r2SCAN+rVV10 with PBEsol's Born charges and ε∞ predicts that rutile TiO2 with 2 Al for Ti and 1 O vacancy in 16 formula units (lowest arrangement found, (110) film at +2% biaxial strain, space group Cm, the ideal rutile cell's axes a ≤ b, single domain at 0 K and fixed strain) (remark: this method missed its lab check; the rutile cell can't hold a distortion that may lower it; for one orientation of the dopants; the cell is polar, so this may be a frozen ferroelectric's response; undoped rutile TiO2 comes out much too soft) has a lowest principal static permittivity of 51.8, a middle principal static permittivity of 200 and a highest principal static permittivity of 302. r2SCAN+rVV10 with PBEsol's Born charges and ε∞ gives anatase TiO$_2$ with 1 Ti replaced by C in a supercell of 8 formula units (stress-free, space group P1, the ideal anatase cell's axes a ≤ b, single domain at 0 K and fixed strain) (remark: this method missed its lab check; the cell is polar, so this may be a frozen ferroelectric's response) a lowest principal static permittivity of 20.9, a middle principal static permittivity of 35.0 and a highest principal static permittivity of 41.4. GGA-PBEsol predicts that oxygen-deficient Ga-doped rutile TiO$_2$ (2 Ti-site Ga and 1 O vacancy in 8 f.u.) (lowest arrangement found, (101) film clamped to the lattice of IrO2, space group P1, the ideal rutile cell's axes, single domain at 0 K and fixed strain) (remark: the same calculation in r2SCAN+rVV10 missed its lab check; for one orientation of the dopants; undoped rutile TiO2 comes out much too soft) has a lowest principal static permittivity of 53.6, a middle principal static permittivity of 77.8 and a highest principal static permittivity of 118. GGA-PBEsol gives rutile TiO2 with 2 Bi for Ti and 1 O vacancy in 8 formula units (lowest arrangement found, stress-free, space group Cm, the ideal rutile cell's axes a ≤ b, single domain at 0 K and fixed strain) (remark: the same calculation in r2SCAN+rVV10 missed its lab check; the cell is polar, so this may be a frozen ferroelectric's response; undoped rutile TiO2 comes out much too soft) a lowest principal static permittivity of 19.9, a middle principal static permittivity of 39.6 and a highest principal static permittivity of 43.5. r2SCAN+rVV10 with PBEsol's Born charges and ε∞ gives a (110) superlattice of perovskite SrTiO3 and SrZrO3 (1 and 1 cation planes in turn, stress-free, space group P21, pseudocubic axes a ≤ b, single domain at 0 K and fixed strain) (remark: this method missed its lab check; the cell is polar, so this may be a frozen ferroelectric's response; omits the quantum motion that keeps real SrTiO3 non-polar) a lowest principal static permittivity of 26.1, a middle principal static permittivity of 44.2 and a highest principal static permittivity of 58.4. LDA predicts that rutile TiO2 with 1 Ta for Ti and 1 N for O in 16 formula units (lowest arrangement found, stress-free, space group Cm, the ideal rutile cell's axes a ≤ b, single domain at 0 K and fixed strain) (remark: the same calculation in r2SCAN+rVV10 missed its lab check; functionals disagree over twofold along one direction; functionals disagree on how polar it is; the cell is polar, so this may be a frozen ferroelectric's response; undoped rutile TiO2 comes out much too soft) has a lowest principal static permittivity of 182, a middle principal static permittivity of 257 and a highest principal static permittivity of 319. r2SCAN+rVV10 with PBEsol's Born charges and ε∞ gives perovskite-phase SrTiO$_3$ with Ba occupying 4 of the Sr sites in 8 formula units (one quasi-random cell, (110) film at +2% biaxial strain, space group Cc, pseudocubic axes a ≤ b, single domain at 0 K and fixed strain) (remark: this method missed its lab check; for one orientation of the dopants; the cell is polar, so this may be a frozen ferroelectric's response; omits the quantum motion that keeps real SrTiO3 non-polar) a lowest principal static permittivity of 31.6, a middle principal static permittivity of 71.1 and a highest principal static permittivity of 79.4. r2SCAN+rVV10 with PBEsol's Born charges and ε∞ predicts that perovskite (BaTiO$_3$)_8 containing 1 Ti-site Y and 1 O-site F (lowest arrangement found, stress-free, space group P1, pseudocubic axes a ≤ b ≤ c, single domain at 0 K and fixed strain) (remark: this method missed its lab check; the cell is polar, so this may be a frozen ferroelectric's response) has a lowest principal static permittivity of 27.1, a middle principal static permittivity of 28.6 and a highest principal static permittivity of 36.1.